Simulation summary

Within r2SCAN meta-GGA, CaCu$_{2}$Zn$_{3}$ (No. 191) is found to have a lattice constant a of 5.224 Å, a lattice constant c of 4.080 Å, a density of 6.256 g/cm³ and a mean distance to the nearest neighbour of 2.617 Å.
Within r2SCAN meta-GGA, Ca$_{3}$YLu$_{2}$Ir$_{6}$ (No. 65) is found to have a lowest optical phonon at the zone centre (negative if imaginary) of 64.54 cm⁻¹.
Within optB88-vdW, Hf$_{2}$ZrAgN (No. 123) is found to have a density of states within about 0.2 eV of the Fermi level of 0.498 states/eV per atom.
Within rVV10, 2Ha-TaSe$_{2}$ (-0.8% uniaxial strain parallel to [1$\bar{1}$00]) is found to have a density of states within about 0.2 eV of the Fermi level of 0.862 states/eV per atom, an energy relative to the unstrained cell of 0.565 meV/atom and a uniaxial stress, positive in tension of -1.007 GPa.
ScZr$_{2}$ (No. 139) was studied in vdW-DF2, where its formation energy equals 0.0 eV per atom.
TaPt$_{2}$ (No. 71) was studied in DFT (PBEsol), where its bulk modulus equals 284 GPa.
Within AM05, LiRuF$_{6}$ (No. 148) is found to have a net magnetic moment of 0.4 μB per atom.
Within rVV10, HfZr$_{2}$Se$_{3}$Te$_{3}$ (No. 156) (at a pressure of 4.5 GPa) is found to have a density of states within about 0.2 eV of the Fermi level of 0.291 states/eV per atom.
Ba$_{2}$TeO (No. 123) was studied in TPSS (remark: doubtful: it includes the strain energy of another functional's geometry), where its energy of mixing from BaO and BaTe in the Fm-3m structure equals 533.8 meV/atom.
CrB-type YSi was studied in rMS-RPBEl, where its density of states within about 0.2 eV of the Fermi level equals 0.508 states/eV per atom and its mean Fermi velocity equals 4.449 10⁵ m/s.
Sc$_{6}$N$_{3}$SO$_{2}$ (No. 12) was studied in SCAN (remark: doubtful: it includes the strain energy of another functional's geometry), where its formation energy equals -2.5 eV per atom.
Within DFT (PBEsol), VNi2Ag (P4/mmm) is found to have a density of states within about 0.2 eV of the Fermi level of 0.979 states/eV per atom.
Within HSE06+D3(BJ), AlTe (No. 160) is found to have a computed smallest direct gap of 2.437 eV.
Li$_{2}$ScRhO$_{4}$ (No. 10) was studied in DFT (PBEsol), where its lowest optical phonon at the zone centre (negative if imaginary) equals 118.8 cm⁻¹.
NbRuPtPd (No. 47) was studied in DFT (PBEsol), where its formation energy equals -0.4 eV per atom.
Within PET-OMat-S (machine-learned potential), Mg$_{2}$AgInSe$_{4}$ (No. 121) ((100) in-plane biaxial strain of -1.5%) is found to have a lowest optical phonon at the zone centre (negative if imaginary) of 43.66 cm⁻¹.